Calculated properties

[r2SCAN meta-GGA] Pt2Be2In (space group I4/mmm): enthalpy of formation = -0.34 eV atom⁻¹
[r2SCAN meta-GGA] monoclinic TiMn3B4 (space group Pm, No. 6): enthalpy of formation = -0.52 eV atom⁻¹
[r2SCAN+rVV10] monoclinic TiSeI (space group P2_1/c, No. 14), no spin: enthalpy of formation = -1.06 eV atom⁻¹
[r2SCAN meta-GGA] tetragonal HgSnAs2 (space group I-42d, No. 122): enthalpy of formation = -0.04 eV atom⁻¹
[r2SCAN meta-GGA] tetragonal Si2BP (space group I-42d, No. 122): enthalpy of formation = -0.20 eV atom⁻¹
[HSE06 hybrid DFT] trigonal Ba2LaAs2I (space group P-3m1, No. 164): enthalpy of formation = -1.68 eV atom⁻¹
[HSEsol] K2Cu4O3 (space group I-4m2): enthalpy of formation = -0.82 eV atom⁻¹
[r2SCAN meta-GGA] NiS (space group Fm-3m): enthalpy of formation = -0.41 eV atom⁻¹; vs experimental value: NiS (α): formation enthalpy = -82 kJ/mol
[r2SCAN+D4] orthorhombic Hg2Se (space group Cmcm, No. 63): enthalpy of formation = -0.13 eV atom⁻¹
[HSE06 hybrid DFT] Ti2Sn3O10 (space group Cmm2): enthalpy of formation = -2.26 eV atom⁻¹
[r2SCAN meta-GGA] trigonal MgPb2 (space group P-3m1, No. 164): enthalpy of formation = 0.00 eV atom⁻¹
[HSE06 hybrid DFT] tetragonal BaPb4O5 (space group P4/n, No. 85): enthalpy of formation = -1.34 eV atom⁻¹
[r2SCANh] triclinic Ni3MnO6 (space group P-1, No. 2): enthalpy of formation = -1.48 eV atom⁻¹
[r2SCAN meta-GGA] rhombohedral ordered RuSe0.5S1.5 (space group R-3, No. 148): enthalpy of formation = -0.62 eV atom⁻¹
[r2SCAN meta-GGA] rock-salt vanadium monocarbide: enthalpy of formation = -0.53 eV atom⁻¹; vs experimental value: formation enthalpy = -100.83 kJ/mol, or -0.52254 eV/atom (298 K)
[r2SCAN meta-GGA] tetragonal ZrGeTe (space group P4/nmm, No. 129): enthalpy of formation = -0.89 eV atom⁻¹
[DFT (PBEsol)] rhombohedral Zr6MnCo12ZnAl6 (space group R-3, No. 148): enthalpy of formation = -0.44 eV atom⁻¹
[r2SCAN+rVV10] CuMgPtO4 (space group P2/m): enthalpy of formation = -1.12 eV atom⁻¹
[r2SCAN+rVV10] orthorhombic Rb2AgTaSe4 (space group Fddd, No. 70): enthalpy of formation = -1.08 eV atom⁻¹
[r2SCAN meta-GGA] Hf4Ti2RhIr5Bi2Sb4 (space group P-4m2): enthalpy of formation = -0.89 eV atom⁻¹
[r2SCAN+rVV10] tetragonal Cs2HgSiTe4 (space group I-42m, No. 121): enthalpy of formation = -0.68 eV atom⁻¹
[r2SCAN meta-GGA] tetragonal ordered In0.5Al0.5N (space group P-4m2, No. 115): enthalpy of formation = -0.78 eV atom⁻¹
[DFT (PBEsol)] ErLuTe2 (space group R-3m): enthalpy of formation = -1.19 eV atom⁻¹
[r2SCAN meta-GGA] anti-K2NiF4-type Ca4Bi2O: enthalpy of formation = -1.74 eV atom⁻¹